Calculated properties

Task: estimate the DFT-r2SCAN result for Na₇EuGa₆AlGe₅O₂₄B₂H₈ [P1, #1].
Answer: density 3.34 g/cm^3, E_hull (compound itself excluded from the hull) 107 meV per atom and cohesive energy Ec 4.51 eV/atom

Q: What does DFT-HSE06 give for CdSr₃O₄ [I-43m, #217]?
A: The theoretical VBM–CBM gap is 3.7 eV.